Calculated properties

1. Nb2SrBaO6 (Fm-3m): DFT (PBEsol) ΔHf -2.97 eV per atom
2. WSe3 (P-421m): DFT (PBE) (remark: doubtful: it includes the strain energy of another functional's geometry) ΔHf 0.21 eV per atom
3. Hf2SSeTe2 (P3m1): DFT (PBE) (remark: doubtful: it includes the strain energy of another functional's geometry) ΔHf -1.11 eV per atom
4. Ni3TeO6-type Mn2ScSbO6: DFT (PBE) (remark: not the ground state) ΔHf -1.95 eV per atom
5. Ge5C3 (P3m1): vdW-DF-cx (remark: doubtful: it includes the strain energy of another functional's geometry) ΔHf 0.48 eV per atom
6. CdB2ZrO6 (R-3): r2SCAN+rVV10 (remark: doubtful: it includes the strain energy of another functional's geometry) ΔHf -2.78 eV per atom
7. Si5C4Ge (Cm): DFT-LDA ΔHf 0.19 eV per atom
8. CdPbSe2 (R3m): DFT-LDA ΔHf -0.35 eV per atom